DFT results

amorphous fluorinated silicon oxide (SiOF) with 7 at.% fluorine (simulation cell Si36F8O68), one Xe atom, most favorable site in one cell, center to nearest glass atom 2.98 Å before insertion, shortest contact after insertion 3.19 Å for Xe–F, no thermal motion by r²SCAN+rVV10 (remark: the glass is a bond-switching model) -> Bader atomic charge Q(Xe) 0.05 e, max. glass-atom displacement 0.21 Å, ΔE_strain of the amorphous host 0.06 eV
amorphous SiO2 of low density, one Xe atom, at one cell's bottleneck, in a ring of 10 Si and 10 O atoms, centred 2.88 Å from the nearest atom of the undisturbed glass, closest contact Xe to O 3.08 Å, at the transition state by r²SCAN+rVV10 (remark: the glass is a bond-switching model; the top is approximate, as no saddle converged) -> Bader atomic charge Q(Xe) 0.04 e, max. glass-atom displacement 0.42 Å, ΔE_strain of the amorphous host 0.16 eV
Si0.5Ge0.5(100)-(2×1), with one H on each dimer atom, Xe atom (no bond to the surface) of reacted XeF2 (split into Xe (with no bond to the surface), F (on Si) and F (on Ge)), coverage 0.82 per nm² by r²SCAN on r²SCAN+rVV10 geometries (remark: one random arrangement of the alloy; other products may be lower) -> Bader effective charge of xenon in the ground state 0.01 e, QTAIM charge of Xe in the presence of the core hole, including the hole's charge 0.96 e, Bader electrons gained by the adsorbate upon core-hole creation (overestimates the charge transfer) 0.07
sp²-bonded a-BN, one Xe atom, transition structure at the limiting constriction of one cell, 8 B/8 N ring, centered 2.3 Å from the closest atom of the pristine network, d_min(Xe–B) = 2.69 Å by r²SCAN+rVV10 (remark: the glass is a bond-switching model) -> Bader atomic charge Q(Xe) 0.04 e, max. glass-atom displacement 0.48 Å, ΔE_strain of the amorphous host 1.44 eV
hydrogenated amorphous silicon carbide (SiC:H) with 42% H (modelled as Si40C44H60), one Xe atom, at one cell's bottleneck, centred 1.45 Å from the nearest atom of the undisturbed glass, closest contact Xe to H 2.53 Å, at the transition state by r²SCAN+rVV10 (remark: the glass is a bond-switching model) -> Bader atomic charge Q(Xe) 0.04 e, max. glass-atom displacement 2.60 Å, ΔE_strain of the amorphous host 1.61 eV
low-k organosilicate glass (SiCOH) with a 2:3 CH3:Si ratio (Si27C18O45H54 supercell), one Xe atom, most favorable site in one cell, center to nearest glass atom 2.69 Å before insertion, shortest contact after insertion 2.98 Å for Xe–H, no thermal motion by r²SCAN+rVV10 (remark: the glass is a bond-switching model) -> Bader atomic charge Q(Xe) 0.04 e, max. glass-atom displacement 0.38 Å, ΔE_strain of the amorphous host 0.06 eV
organosilicate glass (SiCOH) with one methyl group to three Si (modelled as Si30C10O55H30), one Xe atom, at one cell's bottleneck, centred 1.46 Å from the nearest atom of the undisturbed glass, closest contact Xe to H 2.86 Å, at the transition state by r²SCAN+rVV10 (remark: the glass is a bond-switching model) -> Bader atomic charge Q(Xe) 0.04 e, max. glass-atom displacement 2.02 Å, ΔE_strain of the amorphous host 0.88 eV
bare amorphous InGaZnO4, Xe atom (bonded to Zn of the surface) of reacted XeF2 (split into Xe (on Zn) and 2 × F (on Ga)), coverage 0.86 per nm² by r²SCAN on r²SCAN+rVV10 geometries (remark: one small patch, and a learned potential made the glass; other products may be lower) -> Bader effective charge of xenon in the ground state 0.07 e, QTAIM charge of Xe in the presence of the core hole, including the hole's charge 0.95 e, Bader electrons gained by the adsorbate upon core-hole creation (overestimates the charge transfer) 0.11
B/P co-doped amorphous silica (3 B and 2 P per 14 Si, Si28B6P4O75 supercell), one Xe atom, TS geometry at one supercell's bottleneck, centred 1.57 Å from the nearest atom of the empty host, with a closest Xe–O contact of 2.83 Å by r²SCAN+rVV10 (remark: the glass is a bond-switching model; a lower path may be missing) -> Bader atomic charge Q(Xe) 0.07 e, max. glass-atom displacement 1.34 Å, ΔE_strain of the amorphous host 1.62 eV
amorphous Si-O-C network in which 9% of the atoms are C and none are H (model stoichiometry Si42C10O64), one Xe atom, transition state for passage through the bottleneck of one cell (ring of 12 Si, 1 C and 11 O), centred 2.75 Å from the nearest atom of the undeformed glass, tightest contact Xe to O at 2.95 Å by r²SCAN+rVV10 (remark: the glass is a bond-switching model; the top is approximate, as no saddle converged) -> Bader atomic charge Q(Xe) 0.05 e, max. glass-atom displacement 0.24 Å, ΔE_strain of the amorphous host 0.14 eV